DFT results

formula; method; remark; result
β-Al1.5In0.25Ga0.25O3/β-Al0.5Ga1.5O3 on β-Al0.5Ga1.5O3(010); a dielectric-dependent hybrid+SOC; this method failed a lab check: barrier for holes; hole barrier from the first layer into the second layer -0.234 eV
FeAs2(101)/monoclinic Ga2O3(100); r2SCAN+rVV10; -; "interfacial work of separation 0.634 J/m²; d_min (film–substrate) 2.54 Å; interfacial dipole shift 0.442 eV"
NiSi(001)/Ca3VN3(100); r2SCAN+rVV10; -; "d_min (film–substrate) 1.80 Å; interfacial dipole shift 2.88 eV"
Mg(0001)/CaS(100); r2SCAN+rVV10; -; "d_min (film–substrate) 2.62 Å; interfacial dipole shift 1.12 eV"
I41/amd Mg2NF(001) on P4/nmm LaOF(001); r2SCAN+rVV10; -; "interfacial work of separation 1.20 J/m²; d_min (film–substrate) 1.93 Å; interfacial dipole shift -0.968 eV"
Pt3Ge(112)/ZnGeAs2(110); r2SCAN+rVV10; this method failed a lab check: work of separation; interfacial work of separation 1.97 J/m²
NbAu2(10-11)/Li(110); r2SCAN+rVV10; -; "interfacial work of separation 2.54 J/m²; d_min (film–substrate) 2.51 Å; work function of the film minus that of the substrate 1.53 eV"
BaF2(110)/Cu2O(110), fit 2; r2SCAN+rVV10; -; "interfacial work of separation 0.882 J/m²; d_min (film–substrate) 1.88 Å; interfacial dipole shift -1.37 eV"
Nb(110)/RuSi(110); r2SCAN+rVV10; this method failed a lab check: work of separation; interfacial work of separation 4.67 J/m²
interface of Zn0.625Mg0.375S0.9375Te0.0625 with Al0.1875Ga0.8125As, (110) orientation, at the in-plane lattice constant of GaAs; HSE06+SOC; this method failed a lab check: barrier for electrons; electron barrier from the first layer into the second layer 0.0560 eV
a-SiO2–Cu3Ni interface; r2SCAN; a learned potential made the glass; "effective workfunction Φ_eff 4.16 eV; work function Φ of the detached electrode 4.40 eV; unrelaxed Wad 0.568 J/m²"
1L GaSe/Bi(01-12) interface; r2SCAN+rVV10; -; "work per unit area to rigidly separate the interface 0.290 J/m²; monolayer–substrate separation 3.58 Å; work function Φ of the contact 4.16 eV; vacuum level with the sheet relative to that without it -0.0100 eV"